formula; case; functional; remark; result
oxygen vacancy near the HfO2/Si(001) interface; 2.6 Å into the amorphous HfO2 from interface 2, the lower (001) face of Si against HfO2, at a site bonded to 3 Hf, Fermi level at the VBM of Si, against O2 molecules; HISS; "one site in one model; not checked against measurements"; "formation energy of the +1 charge state 4.70 eV; formation energy of the 0 charge state 6.56 eV"
CH3CO(ads) on Mo(111); -; optB88-vdW//rev-vdW-DF2; the same calculation in rev-vdW-DF2 missed its lab check; energy of formation from CH4(g), H2O(g) and H2(g) 1.04 eV
C2 adsorbed on the Hf/N-terminated HfN(100) surface; -; optB88-vdW//rev-vdW-DF2; "the same calculation in rev-vdW-DF2 missed its lab check; the program warned about an electronic state"; energy of formation from CH4(g) and H2(g) 3.64 eV
Sc(C2H4)Cp2 adsorbed on Al/Sc-terminated Al3Sc(111); -; RPBE//rev-vdW-DF2; the same calculation in rev-vdW-DF2 missed its lab check; energy of formation from Sc(s), CH4(g) and H2(g) 12.67 eV
interstitial oxygen in amorphous indium gallium zinc oxide (In:Ga:Zn = 4:2:3); at a site where it rests at charge 0 as a peroxide ion, with O bonded to Zn at 1.91 Å, Zn at 2.05 Å, and O bonded to In at 2.13 Å, In at 2.28 Å, In at 2.52 Å, Fermi level at the conduction band minimum, against ½O2; HISS; "a learned potential made the glass; not checked against measurements, and a related check on crystals missed; one site in one model"; "energy required to form the defect in charge state 0 0.46 eV; energy required to form the defect in charge state -2 -0.44 eV"
H adatom on Ru(0001) precovered with 9.8 NH per nm²; 1.02 nm² cell; rev-vdW-DF2; this method missed its lab check on clean surfaces; "E_form (ref. H2(g)) -0.18 eV; adsorption energy relative to that on the clean surface (positive = destabilized) 0.44 eV"
F on O's site in amorphous In-Ga oxide (In:Ga = 1:5); at an O site originally bonded to Ga at 1.87 Å, Ga at 1.89 Å, In at 2.13 Å, Fermi level at the conduction band minimum, against ½F2 and ½O2; HSE06 (relaxed in HSE06); "a learned potential made the glass; not checked against measurements; one site in one model"; "energy required to form the defect in charge state +1 -0.22 eV; energy required to form the defect in charge state -1 0.66 eV"
interstitial O in amorphous In-Ga oxide (In:Ga = 2:1); at a site where it rests at charge 0 as a peroxide ion, with O bonded to Ga at 1.96 Å, Ga at 2.23 Å, and O bonded to Ga at 1.96 Å, In at 2.28 Å, Fermi level at the conduction band minimum, against ½O2; DD-PBE0; "a learned potential made the glass; not checked against measurements, and a related check on crystals missed; a single hole may be bound too weakly; one site in one model"; energy required to form the defect in charge state -1 0.39 eV
atomic H adsorbed on Rh(211) precovered with 2.2 (Cp) per nm²; 1.78 nm² cell; optB88-vdW//rev-vdW-DF2; the same calculation in rev-vdW-DF2 missed its lab check on clean surfaces; E_form (ref. H2(g)) -0.44 eV
near-interface V_O, SiO2 on the polar faces of GaN; 5.8 Å into the amorphous SiO2 from interface 1, the Ga face, (0001), of GaN against SiO2, at a site bonded to 2 Si, Fermi level at the VBM of GaN, against O2 molecules; HSE06 hybrid DFT; "one site in one model; not converged with the cell's size; not checked against measurements"; formation energy of the +2 charge state 1.25 eV
SiH2CH3* on Si-terminated TiSi2(021) (C49 phase, cell with a < c < b); -; r2SCAN+rVV10//rev-vdW-DF2; the same calculation in rev-vdW-DF2 missed its lab check; energy of formation from CH4(g), SiH4(g) and H2(g) -0.88 eV
Mo(NH2)Br4(ads) on β-Mo2N(001) (Mo/N-term.); -; RPBE//rev-vdW-DF2; the same calculation in rev-vdW-DF2 missed its lab check; formation energy w.r.t. Mo(s) + HBr(g) + NH3(g) + H2(g) -5.25 eV
amorphous gallium zinc oxide (5:1 Ga:Zn) with one O replaced by F; at an O site originally bonded to Ga at 1.87 Å, Ga at 1.93 Å, Ga at 1.95 Å, Fermi level at the conduction band minimum, against ½F2 and ½O2; HSE06 hybrid DFT; "a learned potential made the glass; not checked against measurements; one site in one model; includes a lasting rearrangement of the glass"; energy required to form the defect in charge state +1 -0.07 eV
NH2 adsorbed on Ir(111) already carrying 9.7 F adatoms per square nanometre; 1.03 nm² cell; rev-vdW-DF2; this method missed its lab check on clean surfaces; "energy of formation from NH3(g) and H2(g) -1.06 eV; adsorption energy relative to that on the clean surface (positive = destabilized) -0.56 eV"
interstitial O in a-InGaZnO4 at a reduced density of 4.75 g/cm³; at a site where it rests at charge 0 as a peroxide ion, with O bonded to Zn at 1.95 Å, In at 2.15 Å, and O bonded to Zn at 2.12 Å, In at 2.29 Å, In at 2.31 Å, Fermi level at the conduction band minimum, against ½O2; DD-PBE0; "a learned potential made the glass; not checked against measurements, and a related check on crystals missed; a single hole may be bound too weakly; one site in one model"; energy required to form the defect in charge state -1 -0.53 eV
W(CH3)Br(ads) on W(110); -; RPBE//rev-vdW-DF2; the same calculation in rev-vdW-DF2 missed its lab check; formation energy w.r.t. W(s) + HBr(g) + CH4(g) + H2(g) -0.38 eV
atomic Si adsorbed on Ni/Si-terminated NiSi(010) (axes b < a < c); -; rev-vdW-DF2; this method missed its lab check; energy of formation from SiH4(g) and H2(g) -0.50 eV
Cl interstitial defect in amorphous In2O3; mean over sites, Fermi level at the conduction band minimum, against ½Cl2; HSE06 (relaxed in HSE06); "a learned potential made the glass; not checked against measurements"; energy required to form the defect in charge state -1 -0.22 eV
CH3CH adsorbed on Si-terminated NbSi2(10-12); -; RPBE//rev-vdW-DF2; the same calculation in rev-vdW-DF2 missed its lab check; energy of formation from CH4(g) and H2(g) 1.84 eV
interstitial F in amorphous In-Zn oxide (In:Zn = 1:3); at a site where it rests at charge -1 as a fluoride ion, with F bonded to Zn at 2.00 Å, In at 2.36 Å, In at 2.47 Å, Fermi level at the conduction band minimum, against ½F2; HSE06 hybrid DFT; "a learned potential made the glass; not checked against measurements; one site in one model"; energy required to form the defect in charge state -1 -2.81 eV
SiH2CH3 adsorbed on Si-terminated PtSi(011) (axes b < a < c); -; optB88-vdW//rev-vdW-DF2; the same calculation in rev-vdW-DF2 missed its lab check; energy of formation from CH4(g), SiH4(g) and H2(g) -0.80 eV
SiF2CH3 adsorbed on the Si-terminated (10-11) surface of hexagonal MoSi2; -; r2SCAN+rVV10//rev-vdW-DF2; "the same calculation in rev-vdW-DF2 missed its lab check; some starts fell apart, so it may be short-lived"; E_form using CH4, SiH4, HF and H2 gases as references -3.09 eV
O vacancy near the amorphous Al2O3/amorphous InGaZnO4 interface; 5.1 Å into the amorphous InGaZnO4 from interface 2, at a site bonded to 2 In + 2 Zn, Fermi level at the VBM of amorphous InGaZnO4, against O2 molecules; HISS; "one site in one model; includes a wider rearrangement of the stack; not converged with the cell's size; a lower structure may be missing; not checked against measurements"; formation energy of the +2 charge state -3.06 eV
SiHOCH(CH2N(CH3)2)(CH3) adsorbed on the Cu(111) surface; -; rev-vdW-DF2; this method missed its lab check; formation energy relative to CH4(g), NH3(g), H2O(g), SiH4(g) and H2(g) 2.86 eV
AlCp adsorbed on Al-terminated Al3Ti(110); -; rev-vdW-DF2; this method missed its lab check; "formation energy (against AlCp(g)) -1.94 eV; energy of formation from Al(s), CH4(g) and H2(g) 4.79 eV"
SiN on CsCl-structured RuSi(110), mixed Ru/Si termination; -; optB88-vdW//rev-vdW-DF2; the same calculation in rev-vdW-DF2 missed its lab check; energy of formation from NH3(g), SiH4(g) and H2(g) 0.02 eV
Co(CH3N(CH2)CH2CH2N(CH3)CH3)Cl2 adsorbed on Si-terminated CoSi2(111); -; rev-vdW-DF2; this method missed its lab check; ΔE_f (vs. Co(s), CH4(g), NH3(g), HCl(g), H2(g)) 3.15 eV
Al-terminated θ-CuAl2(001) with adsorbed cyclo[CH2CHCHCHCHCHCHCH]; -; optB88-vdW//rev-vdW-DF2; the same calculation in rev-vdW-DF2 missed its lab check; energy of formation from CH4(g) and H2(g) 7.85 eV
N on O's site in amorphous In-Ga-Zn oxide (In:Ga:Zn = 2:1:1); at an O site originally bonded to Ga at 1.87 Å, In at 2.05 Å, In at 2.14 Å, Fermi level at the conduction band minimum, against ½N2 and ½O2; r2SCAN meta-GGA; "a learned potential made the glass; not checked against measurements, and a related check on crystals missed; one site in one model"; energy required to form the defect in charge state -1 4.36 eV
O vacancy near the nitrided SiO2/4H-SiC interface (polar faces); 5.4 Å into the amorphous SiO2 from interface 2, the C face, (000-1), of 4H-SiC against nitrided SiO2, at a site bonded to 2 Si, Fermi level at the VBM of 4H-SiC, against O2 molecules; HSE06 hybrid DFT; "one site in one model; a lower state of another sort isn't counted; not converged with the cell's size; not checked against measurements"; formation energy of the +2 charge state 4.34 eV
O2 as a molecular interstitial in an amorphous oxide with cation composition In:Ga = 1:2; at a site beside a void where it rests at charge 0 as a triplet O2 molecule, with O bonded to no metal, and O bonded to no metal, Fermi level at the conduction band minimum, against O2 gas; DD-PBE0; "a learned potential made the glass; not checked against measurements, and a related check on crystals missed; without dispersion; one site in one model"; "energy required to form the defect in charge state 0 1.43 eV; energy required to form the defect in charge state -1 -0.14 eV"
atomic Co adsorbed on Co/Si-terminated CoSi(100) precovered with 15.4 Si per nm²; 1.17 nm² cell; rev-vdW-DF2; "this method missed its lab check on clean surfaces; the surface itself rearranges; the layer rearranges into a higher form than its reference, and a lower one may exist"; "formation energy with solid elemental Co as reference -1.20 eV; adsorption energy relative to that on the clean surface (positive = destabilized) -2.32 eV"